[r2SCAN + T-matrix and Boltzmann transport] 4H-carborundum (P6_3mc), Hf replacing C, 4H polytype, C(h) site, neutral, Hf relaxed off-site into an interstitial-vacancy-like configuration, directionally averaged (remark: this method missed its lab check): critical defect density n_c for a 10% loss of lattice thermal conductivity (LTC) at room temperature = 1.1e+18 cm^-3, critical defect density n_c for a 50% loss of lattice thermal conductivity (LTC) at room temperature = 1.8e+19 cm^-3